Within RPBE + dilute-defect thermodynamics, Sc_{i} in scandium trialuminide [Pm-3m] (forcing a single Al atom off its regular site) (remark: not checked against measurements; may not be converged with the cell's size) is found to have an effective defect formation energy in the stoichiometric compound at low temperature of 4.06 eV.

Interstitial Pd in Pd2Al3 [P-3m1] was studied in r²SCAN + dilute-defect thermodynamics (remark: not checked against measurements), where its effective defect formation energy in the stoichiometric compound at low temperature equals 0.66 eV.

V_{Ni} in Ni5Al3 [Cmmm] (2a Wyckoff site of Ni, a shorter than b) was studied in RPBE + dilute-defect thermodynamics (remark: not checked against measurements), where its effective defect formation energy in the stoichiometric compound at low temperature equals 1.29 eV.

Within r²SCAN + dilute-defect thermodynamics, interstitial Al in Al2Lu [Fd-3m] (remark: not checked against measurements; a host atom left its site as it relaxed) is found to have an effective defect formation energy in the stoichiometric compound at low temperature of 4.04 eV.

Al_{W} in Al5W [P6322] was studied in RPBE + dilute-defect thermodynamics (remark: not checked against measurements), where its effective defect formation energy in the stoichiometric compound at low temperature equals 1.38 eV.

Within RPBE + dilute-defect thermodynamics, Si_{Ru} in Ru2Si [Pnma] (4c Ru position, closest atom Si at 2.44 Å) (remark: not checked against measurements) is found to have an effective defect formation energy in the stoichiometric compound at low temperature of 1.17 eV.

Within RPBE + dilute-defect thermodynamics, Si_{i} in zirconium monosilicide [Cmcm] (remark: not checked against measurements) is found to have an effective defect formation energy in the stoichiometric compound at low temperature of 4.32 eV.

Al vacancy in PtAl [P213] was studied in PBEsol + dilute-defect thermodynamics (remark: not checked against measurements), where its effective defect formation energy in the stoichiometric compound at low temperature equals 1.83 eV.

Hf_{i} in HfAl [Cmcm] (forcing a single Al atom off its regular site) was studied in RPBE + dilute-defect thermodynamics (remark: not checked against measurements; may depend on the cell's size), where its effective defect formation energy in the stoichiometric compound at low temperature equals 3.78 eV.

Al_{Pt} in platinum dialuminide [Fm-3m] was studied in r²SCAN + dilute-defect thermodynamics (remark: not checked against measurements), where its effective defect formation energy in the stoichiometric compound at low temperature equals 1.40 eV.

Within RPBE + dilute-defect thermodynamics, Ti_{i} in Al2Ti [Cmmm] (with b the longer of the a and b axes) (remark: not checked against measurements) is found to have an effective defect formation energy in the stoichiometric compound at low temperature of 3.93 eV.

Si_{Ru} in ruthenium monosilicide [Pm-3m] was studied in r²SCAN + dilute-defect thermodynamics (remark: not checked against measurements), where its effective defect formation energy in the stoichiometric compound at low temperature equals 2.86 eV.

Within PBEsol + dilute-defect thermodynamics, Si_{i} in dizirconium silicide [I4/mcm] (remark: not checked against measurements) is found to have an effective defect formation energy in the stoichiometric compound at low temperature of 4.07 eV.

Al vacancy in Cu2Al3 [P-3m1] (the 1a Al site) was studied in r²SCAN + dilute-defect thermodynamics (remark: not checked against measurements), where its effective defect formation energy in the stoichiometric compound at low temperature equals 0.57 eV.

V_{Si} in titanium disilicide [Cmcm] (Si (4c), 1NN: Si, 2.51 Å) was studied in RPBE + dilute-defect thermodynamics (remark: not checked against measurements), where its effective defect formation energy in the stoichiometric compound at low temperature equals 1.05 eV.

Within PBEsol + dilute-defect thermodynamics, V_{Rh} in rhodium monosilicide [Pnma] (remark: not checked against measurements) is found to have an effective defect formation energy in the stoichiometric compound at low temperature of 2.21 eV.

Zr_{Al} in Zr4Al3 [P6/mmm] was studied in r²SCAN + dilute-defect thermodynamics (remark: not checked against measurements), where its effective defect formation energy in the stoichiometric compound at low temperature equals 1.56 eV.

Within r²SCAN + dilute-defect thermodynamics, Si_{Mo} in moly disilicide [I4/mmm] (remark: not checked against measurements; may not be converged with the cell's size) is found to have an effective defect formation energy in the stoichiometric compound at low temperature of 4.19 eV.

Within r²SCAN + dilute-defect thermodynamics, V_{Si} in yttrium monosilicide [Cmcm] (remark: not checked against measurements; it's magnetic in only some functionals) is found to have an effective defect formation energy in the stoichiometric compound at low temperature of 2.08 eV.

Within r²SCAN + dilute-defect thermodynamics, V_{Au} in AuAl [P21/m] (2e Au sublattice, 1st-neighbour Al at 2.61 Å, β = 92°) (remark: not checked against measurements) is found to have an effective defect formation energy in the stoichiometric compound at low temperature of 0.85 eV.

Interstitial Al in Al3Lu [Pm-3m] was studied in r²SCAN + dilute-defect thermodynamics (remark: not checked against measurements), where its effective defect formation energy in the stoichiometric compound at low temperature equals 2.10 eV.

V_{Al} in Al2Ca [Fd-3m] was studied in PBEsol + dilute-defect thermodynamics (remark: not checked against measurements), where its effective defect formation energy in the stoichiometric compound at low temperature equals 1.32 eV.

Within r²SCAN + dilute-defect thermodynamics, Pt_{i} in diplatinum silicide [I4/mmm] (remark: not checked against measurements; may depend on the cell's size) is found to have an effective defect formation energy in the stoichiometric compound at low temperature of 2.92 eV.